1. AlAs (F-43m), H_i at the Al-terminated core of the 30° Shockley partial, Burgers vector 1/6⟨112⟩, line along ⟨110⟩, glide plane (111), core structure: glide set, with its core atoms paired along the line, one defect per 16.1 Å of line: r²SCAN nearest-neighbor distance of H in bulk, q = -1 1.85 angstrom, Lowdin charge of H, bulk defect in charge state -1 -0.24 e
2. CSi (F-43m), H_i at the core of the undissociated screw dislocation, Burgers vector 1/2⟨110⟩, line along ⟨110⟩, core structure: glide set, reconstructed with a double period, one defect per 12.3 Å of line: r²SCAN nearest-neighbor distance of H in bulk, q = +1 1.11 angstrom, Lowdin charge of H, bulk defect in charge state +1 0.27 e